With r2SCAN, we obtain for GaInSeTe (Fmmm) (ε<sub>biax</sub> = +1.5% in the (001) plane) a longest Ga bond length in the first coordination shell of 2.658 angstrom and a strain perpendicular to the (001) plane of -1.039 %.